DFT results

Ca-Pt-In-Al compound Ca2Pt3InAl4 (P-4m2, no. 115) / r²SCAN / a-axis length 4.248 Å / cell parameter along the c axis 10.84 Å